First-principles data

Task: estimate the LDA result for Fe2RuIr8 (C2/m, monoclinic) (remark: not the ground state; doubtful: it includes the strain energy of another functional's geometry).
Answer: ΔE_mix vs. C2/m Fe3Ir8 and C2/m Ru3Ir8 0.386 meV per atom